Compound & System & Functional & Remark & Quadrupole coupling C_Q of ⁶⁷Zn [MHz] \\
\hline
low-density a-InGaZnO4 (ρ = 5.24 g/cm³) & Zn atom (bonded to 4 O; 3.16 Å from the defect) at an O vacancy holding one H (charge -1; as H on metal; the missing O was bonded to 1 In, 1 Ga and 1 Zn; nearest metals In at 1.5 Å, Ga at 1.7 Å, Zn at 1.9 Å, Zn at 3.4 Å and Zn at 3.4 Å) & HSE06 on r2SCAN geometries & such values missed their lab check; a learned potential made the glass; metals trap two of the electrons, and in HSE06 such forms are almost never as stable as charge +1 & -17.6 \\